| crystal | symmetry | case | theory | ionization potential [eV] |
|---|---|---|---|---|
| MgZnO2 | R-3m | (11-20) slab, film 7.5 angstroms in thickness | HSE06@PBE | 6.05 |
| GaAlN2 | P3m1 | (11-20) surface, 4.8 Å film | GGA-PBE | 5.44 |